Calculated properties

Calculations on a C–B defect pair (C_Si–B_Si) in 4H-SiC [P63mc, #186] (4H polytype, charge 0, spin 1/2, on the quasi-cubic site of Si and the quasi-cubic site of Si, about C1 symmetry, nucleus: Si with 4 C at 1.86 to 1.92 Å, 1.92 Å from the atom with the most spin) with r²SCAN on HSE06 geometries (remark: the isotropic part lacks core polarization) yield an isotropic ²⁹Si hyperfine coupling a of 30.8 MHz and an axial ²⁹Si hyperfine coupling b (A∥ = a + 2b) of 1.45 MHz.

Calculations on a Si–Si defect pair (Si_Hf–Si_Hf) in HfSiO4 [I41/amd, #141] (charge +2, spin 1, about C1 symmetry, nucleus: Si with 4 O at 1.60 to 1.70 Å, 1.7 Å from the atom with the most spin) with PBEsol on HSE06 geometries (remark: the isotropic part lacks core polarization) yield an isotropic ²⁹Si hyperfine coupling a of 14.9 MHz and an axial ²⁹Si hyperfine coupling b (A∥ = a + 2b) of -0.32 MHz.

With HSE06, we obtain for a S–S defect pair (S_O–S_O) in α-quartz SiO2 [P3221, #154] (charge +1, spin 1/2, about C2 symmetry, nucleus: Si with 3 O at 1.59 to 1.60 Å and 1 S at 2.15 Å, 2.15 Å from the atom with the most spin, mean of 2 alike) (remark: the isotropic part lacks core polarization) an isotropic ²⁹Si hyperfine coupling a of 0.67 MHz and an axial ²⁹Si hyperfine coupling b (A∥ = a + 2b) of -1.15 MHz.

With HSE06, we obtain for Bi on Si's site next to S on Si's site in diamond cubic Si [Fd-3m] (charge 0, spin 1/2, about Cs symmetry, nucleus: Si with 1 S at 2.33 Å and 3 Si at 2.33 to 2.35 Å, with the most spin, mean of 2 alike) (remark: probably depends on the cell's size; the isotropic part lacks core polarization) an isotropic ²⁹Si hyperfine coupling a of -30.4 MHz and an axial ²⁹Si hyperfine coupling b (A∥ = a + 2b) of -10.7 MHz.

With PBEsol on HSE06 geometries, we obtain for a Hg-on-Si substitution in zincblende Si0.5Ge0.5 (an ordered alloy, charge 0, spin 1, about C3v symmetry, nucleus: Si with 4 Ge at 2.36 to 2.41 Å, 2.36 Å from the atom with the most spin, mean of 3 alike) (remark: the ground state is unsure; the isotropic part lacks core polarization) an isotropic ²⁹Si hyperfine coupling a of 1.90 MHz and an axial ²⁹Si hyperfine coupling b (A∥ = a + 2b) of -0.57 MHz.

With PBEsol on HSE06 geometries, we obtain for Sc on Hf's site next to Si on Hf's site in monoclinic HfO2 [P21/c] (charge 0, spin 1/2, about C1 symmetry, nucleus: Si with 5 O at 1.67 to 1.84 Å, part of the defect, 1.73 Å from the atom with the most spin) (remark: a lower, rearranged state exists; the isotropic part lacks core polarization) an isotropic ²⁹Si hyperfine coupling a of 17.9 MHz and an axial ²⁹Si hyperfine coupling b (A∥ = a + 2b) of -0.47 MHz.

With r²SCAN on HSE06 geometries, we obtain for Cr on Si's site in Si2N2O [Cmc21] (charge -1, spin 3/2, about C1 symmetry, nucleus: Si with 1 O at 1.63 Å and 3 N at 1.68 to 1.73 Å, 3.08 Å from the atom with the most spin) (remark: the isotropic part lacks core polarization) an isotropic ²⁹Si hyperfine coupling a of -7.58 MHz and an axial ²⁹Si hyperfine coupling b (A∥ = a + 2b) of -0.79 MHz.

Calculations on a Si–F defect pair (Si_Hf–F_O) in ordered Hf0.5Zr0.5O2 [Pc, #7] (polar orthorhombic phase, Hf and Zr in alternate (001) planes, charge 0, spin 1/2, on the O site with 2 Hf and 1 Zr at a mean 2.11 Å, about C1 symmetry, nucleus: Si with 3 O at 1.68 to 1.72 Å, part of the defect and with the most spin) with DD-PBE0 on HSE06 geometries (remark: this charge is never the stable one; the isotropic part lacks core polarization) yield an isotropic ²⁹Si hyperfine coupling a of -1637 MHz and an axial ²⁹Si hyperfine coupling b (A∥ = a + 2b) of -57.3 MHz.

With r²SCAN on HSE06 geometries, we obtain for Pb on Si's site in β-Si3N4 [P63/m] (charge -1, spin 1/2, about Cs symmetry, nucleus: Si with 4 N at 1.65 to 1.76 Å, 3.04 Å from the atom with the most spin, mean of 2 alike) (remark: this charge is never the stable one; the isotropic part lacks core polarization) an isotropic ²⁹Si hyperfine coupling a of 8.51 MHz and an axial ²⁹Si hyperfine coupling b (A∥ = a + 2b) of -0.74 MHz.

With DD-PBE0 on HSE06 geometries, we obtain for a N-on-O substitution in ZrSiO4 [I41/amd, #141] (charge +2, spin 1/2, about C1 symmetry, nucleus: Si with 4 O at 1.60 to 1.78 Å, 2.58 Å from the atom with the most spin) (remark: a lower, rearranged state exists; the isotropic part lacks core polarization) an isotropic ²⁹Si hyperfine coupling a of -24.4 MHz and an axial ²⁹Si hyperfine coupling b (A∥ = a + 2b) of -3.56 MHz.